harmonic transition-state theory on r2SCAN+rVV10//rev-vdW-DF2 predicts that the elementary step BHN(C(CH3)(NCH3))(CH3)* → BN(C(CH3)(NCH3))(CH3)* + H* on the (111) surface of rhodium (remark: the same calculation in rev-vdW-DF2 missed its lab check on barriers; the slab's lower magnetic state isn't used) has a log10(kf/s⁻¹) at 200 °C of 12.8, a log10(kf/s⁻¹) at 300 °C of 13.0, a log10(kf/s⁻¹) at 400 °C of 13.1 and a log10 of the reverse rate coefficient in s⁻¹ per surface site at 300 °C, for unit coverages of the reacting species of 7.9. rev-vdW-DF2 gives an adlayer of CH3 on Ir(111) (1.03 nm² cell) (remark: a forced packing, past saturation) an average adsorption energy per adsorbate at a coverage of 11.6 nm⁻² (negative if bound) of -1.54 eV. r2SCAN + Boltzmann transport gives Al-terminated L12 Al3Sc(100) with one adsorbed H atom per cell (slab supercell with a 134 Å² surface area per side) (remark: this method missed its lab check on pure metals) a drift-momentum loss fraction 1 − p on electron scattering (specular = 0) of 0.115, an excess resistivity × film thickness per surface, thick-film limit of 3.08 μΩ cm nm, a diffuse scattering cross section per defect of 12.9 Å² and a surface-defect resistivity increase times thickness, referred to the clean surface, per 1 nm⁻² of defects of 3.45 μΩ cm nm. PW6B95-D3(BJ)//ωB97X-D3(BJ) gives SiHCl3 + BCl3 → SiCl4 + BHCl2 (gas-phase ligand exchange) (remark: not checked against measurements) a ΔH‡(298 K) relative to separated reactants on the singlet surface of 108.7 kJ/mol. r²SCAN predicts that Tl-doped Ge (Fd-3m, 6.8×10²⁰ cm⁻³, 1.56 at.% substitutional Tl) (non-SOC calculation, ordered array of neutral impurities, host at its undoped r2SCAN lattice constants, conduction band edge defined at L) (remark: the same calculation in HSE06 missed its lab check) has an upward shift of the absorption onset energy of 0.510 eV, a free-hole optical mass m_opt of 0.289 m₀ and a bare plasma energy of 1.81 eV. RPBE on rescaled rev-vdW-DF2 geometries gives atomic oxygen incorporated interstitially just below the (110)-oriented Ta surface (O coverage of 1.6 atoms/nm², most favorable site at most 2.15 Å beneath the surface) (remark: the same calculation in rev-vdW-DF2 missed its lab check on pure metals) a ΔE_abs of O vs. gas-phase H2O − H2 (negative = exothermic) of -0.30 eV and an energy relative to adsorbed O of 2.07 eV. LAK ΔSCF on r2SCAN geometries gives a metal with a share of the trapped electrons at interstitial H (charge -1; with two electrons trapped on metals) in low-density amorphous InGaZnO4 (4.75 g/cm³) (remark: not checked against measurements; a learned potential made the glass; without the cell's charged background, about 0.2 eV higher per unit of positive charge; some sites may ionize in a larger cell; some sites include a lasting rearrangement of the glass; most sites are probably less stable than at charge +1) a mean In 3d core-level binding-energy shift over the 3 sites bonded to 5 O (relative to the In mean in the defect-free film) of -0.63 eV. LAK ΔSCF on r2SCAN geometries predicts that a metal with a share of the trapped electrons at an O vacancy holding one H (charge -1; with two electrons trapped on metals) in amorphous In-Ga-Zn oxide (In:Ga:Zn = 1:3:2) (remark: not checked against measurements; a learned potential made the glass; some sites may ionize in a larger cell; some sites include a lasting rearrangement of the glass; most sites are probably less stable than at charge +1) has a 1σ of the In 3d CLS (N = 10 sites with In as that atom) of 0.27 eV. r2SCAN+rVV10//rev-vdW-DF2 gives *CH2CHCH2 → *CH2CCH2 + *H on NiSi2(111) (Si-terminated) (remark: not checked against measurements) a surface reaction energy ΔE, each adsorbate in its own cell of 0.05 eV. transition-state theory on r2SCAN+rVV10 gives the reaction Hf(NEtMe)4 → C12H31HfN4* + H* (by C-H scission; Hf(NEtMe)4 = tetrakis(ethylmethylamido)hafnium) at a full inhibitor layer of butanethiol (bound by BuSH → C4H9* + S* + ½ H2; 2.7 per nm²), less one molecule per cell, on W (110), bare (10 Pa gas pressure, 1.48 nm² cell) (remark: not checked against measurements; a product has no bond to the surface, and might desorb; assumes that the H is carried off; with estimated vibrations) a log10 of the net rate per site in s⁻¹ at 150 °C, for this reaction in the absence of competing ones of 3.3, a log10 of the net rate per site in s⁻¹ at 250 °C, for this reaction in the absence of competing ones of 1.3 and a log10 of the net rate per site in s⁻¹ at 350 °C, for this reaction in the absence of competing ones of 0.0. r2SCAN+rVV10//rev-vdW-DF2 gives the reaction NCH2CHN* → NCHCHN* + H* on Al/Ni-terminated NiAl(110) (remark: the same calculation in rev-vdW-DF2 missed its lab check) a barrier height from the adsorbed reactant to the transition state of 0.88 eV. rev-vdW-DF2 gives the band of the Si-H stretch of SiH bonded to three Si (2 modes per cell) at the reacting site after the step SiH2Cl* → SiH* + HCl(g) (at two bonded surface atoms (Si-SiH2Cl and Si-H)) on otherwise hydrogen-terminated Si(110) surface (simulation cell of 1.3 nm²) (remark: the product may have lower forms) a harmonic freq. (intensity-weighted avg.) of 2073 cm^-1. r2SCAN+rVV10 gives initially clean m-HfO2(-111) with an adsorbed HCl density of 5.3 × 10¹⁴ cm⁻² (cell area 1.31 nm²) (remark: a rebuilt layer, which a real surface needn't reach) a Q_Bader (mean, before modification) of surface O that ends up bonded to 2 added H of -1.25 e, a Q_Bader (mean, after modification) of surface O bonded to 2 added H of -1.24 e, an avg. O-Hf back bond length, surface before modification, intact bonds, surface O with 2 added H of 1.969 angstrom and a ⟨d(O–Hf)⟩ of the intact back bonds after modification for surface O bonded to 2 of the added H atoms of 2.292 angstrom. r2SCAN on rescaled PBEsol geometries gives a free-standing 1.06 nm thick (10-10) film of Co (P63/mmc) (atomic layers: 10, termination: Co (both surfaces), as-cut outer layer spacing: 0.71 Å) a density of states at the Fermi level of 0.813 states/(eV atom). r2SCAN+rVV10 predicts that polar orthorhombic Hf0.5Zr0.5O2 (space group 29) with cation-site Lu at 12.5% and compensating O vacancies on 3.12% of the O sublattice (stress-free, Hf14Zr14Lu4O62 SQS supercell, one configuration) has a volume per cation site of 33.95 Å³ and an average anion off-centring along the polar direction, relative to the fluorite sites of 0.235 angstrom. ωB97M-V/C-PCM//B3LYP-D4 gives the aqueous cleavage of the Si-Si bond of Si(SiH3)(CH3)(OH)-SiH3 (a cluster model of silicon with carbon) by OH⁻ (1 M etchant, 3 more waters treated explicitly, associative channel) (remark: this method missed its lab check) a Gibbs free energy of the product complex relative to the separated reactants at 25 °C of -106.6 kJ/mol. rev-vdW-DF2 on r2SCAN+rVV10 geometries predicts that one Kr atom in AlN (amorphous) (remark: not checked against measurements; a learned potential made the glass; in some cells a lower path may be missing, or the gas only turns or shifts at the saddle) has a permeation energy barrier ΔE_perm (top of the easiest pathway through the glass, with the free gas as zero), median value for 5 cells of 8.50 eV and a median diffusion activation energy ED (5 cells, maximum along the most favourable pathway through the glass, measured from the most stable site) of 5.24 eV. ωB97M-V//r2SCAN+rVV10 predicts that the reaction O-H* + RuO4 → O-RuO3(OH)* on methylated a-SiO2 (SiOCH model) with 2.8 Si-CH3 and 1.4 OH per nm² (supercell area of 1.45 nm²) (remark: r2SCAN+rVV10 missed its lab check on barriers; one patch of a glass that a learned potential made; the slab may have a lower form) has a transition-state level, with the zero of energy at the separated reactants of 0.99 eV. rev-vdW-DF2 gives the reaction SiF* → F* + Si* on Co/Si-terminated CoSi(100) (remark: this method missed its lab check) a barrier height from the adsorbed reactant to the transition state of 0.72 eV. rev-vdW-DF2 gives the decomposition of SiCl2CH3* into CH3* + SiCl2* on the Si-terminated (021) facet of TiSi2 in the C49 structure (cell axes a < c < b) (remark: not checked against measurements) a surface reaction energy ΔE, each adsorbate in its own cell of -0.24 eV. a mean-field microkinetic model on rev-vdW-DF2 (worse than guessing on published processes) gives thermal ALD of Mo on Mo(110) from MoOCl4, then AlH3(N(CH3)3) (doses: 10 Pa for 2 s then 100 Pa for 10 s, with 5 s purges) (remark: this model missed its lab check; saturation is unsure, as dense layers rebuild the surface; by-products leave only because the model's crowding weakens their binding; the cycles deposit an excess of the co-reactant's metal, off the film's composition; the co-reactant alone keeps depositing its own metal) a net Mo loading per cycle at T = 200 °C of 4.8 atoms/nm². r²SCAN predicts that C on the O site adjacent to an O vacancy (C_O–V_O) in bixbyite In2O3 (at the lowest point of the migration energy curve) (remark: depends on the cell's size; a rival form or path lies close; not checked against measurements) has a V_rel (q = 0) of 8.6 Å³. PBE0-D3(BJ)//ωB97X-D3(BJ) predicts that the gas-phase dissociative ionization e⁻ + SiF2Br2 → SiF2Br + Br⁺ + 2 e⁻ (remark: not checked against measurements) has a thermochemical reaction threshold ΔE(0 K) of 15.75 eV. r2SCAN on r2SCAN+rVV10 geometries gives a Si atom (bonded to 4 Br) of gaseous silicon tetrabromide (SiBr4) (free gas-phase molecule) a Si Bader charge (ground state) of 2.60 e and a Bader atomic charge q(Si) in the core-hole final state, hole charge counted of 1.34 e.